Computed values

Task: estimate the r2SCAN+rVV10 result for an N atom (bonded to 2 C and Hf; one of 4 alike) of intact adsorbed Hf(NEt2)4 on hydroxylated (-111) face of monoclinic-phase HfO2 bearing 2.3 terminal and 2.3 bridging OH groups per square nanometer (surface concentration Γ = 0.57 nm⁻²) (remark: at best metastable, as a reacted form is lower).
Answer: bond length N-C 1.45 Å, bond length N-Hf 2.07 Å and height above the adsorbate-free surface's top heavy atom 2.3 Å